Ba2FeNbO6 [P4/mmm] was studied in HSE06 hybrid DFT (remark: not the ground state), where its density of states within about 0.4 eV of the Fermi level equals 0.012 states/eV per atom and its largest spin moment on one atom equals 4.180 μB.